{"compound": "ZB indium phosphide", "system": "indium-site magnesium next to indium-site beryllium, charge 0, Cs symmetry, local vibrational mode: the 10th highest of 11 found about its light atoms, in a phonon gap", "method": "DFT-r2SCAN", "remark": "the defect has a further local mode, which wasn't calculated; further local modes may be missing", "share of the mode's kinetic energy (on a P 2.47 Å from the defect's Mg, the lower in share of 2 such)": 0.04, "share of the mode's kinetic energy (on a nearby In, the 4th highest in share of 4 such)": 0.02, "angle of the motion from a ⟨111⟩ direction (for the defect's Mg) [degrees]": 23}